{"compound": "rhombohedral Cu4Ru", "space_group": "#166", "system": "in the unit cell of NiCu4", "method": "r²SCAN", "calculated bandgap [eV]": 0.00}
{"compound": "Ag3Sb", "space_group": "Pmm2", "system": "-1% uniaxial strain along [001]", "expt.": "unstrained Ag3Sb (phase not stated): band gap 0 eV (metallic, no gap)", "method": "r²SCAN+rVV10", "calculated bandgap [eV]": 0.00}